GeSi in C2/m, #12 by r2SCAN -> mean Bader basin volume V_Bader of Ge 23.9 Å3, mean Bader basin volume V_Bader of Si 20.0 Å3
MnCo₃ in P6̄m2, #187 by r2SCAN -> log-log slope of magnetic moment versus volume 0.63, K 167 GPa
SrCdIn2Cl6 in P4mm by r2SCAN+rVV10 -> mean atoms-in-molecules (AIM) charge on Sr 1.61 e, mean atoms-in-molecules (AIM) charge on Cd 1.23 e, mean atoms-in-molecules (AIM) charge on In 0.81 e, mean atoms-in-molecules (AIM) charge on Cl -0.74 e
Cd₂PdO₄ in Pbam, #55 by r2SCAN shifted to the HSE06 gap -> calculated onset energy in excess of the band gap E_g 0.74 eV, photon energy at which the direct absorption coefficient reaches 10 μm⁻¹ 3.11 eV, linear absorption coefficient (direct transitions, 589 nm) 0.00 per μm, ideal solar cell efficiency for a 0.5 μm thick absorber with direct absorption only 6.2 %